Simulation summary

At the DD-r2SCANH with spin-orbit coupling level, SrO2 (P63/mmc) shows an excess of the least direct gap over the band gap by DD-r2SCANH of 0.09 eV.
According to GGA-PBE, Lu3IrAl3Si2 (P-62m) has a volume of 18.4 Å³ per atom.
At the r²SCAN level, Li3Mg2OsO6 (C2/m) shows a volume of 9.2 Å³ per atom.
According to HSE, monoclinic SrCdSb2 (P21/m) has a calculated band gap of 0.00 eV.
According to r²SCAN, rhombohedral Lu6AgC2Bi (R-3m) has a magnetic moment of 0.00 μB per atom.
According to GGA-PBE, cubic LiBa4Sb3O12 (Im-3m) has a formation energy of -2.12 eV per atom.
At the r²SCAN level, EuB2O3F2 (P21/c) shows a calculated band gap of 2.17 eV.
At the HSEsol level, ferroelectric α-dipotassium tetrabromozincate shows a formation energy of -1.54 eV per atom.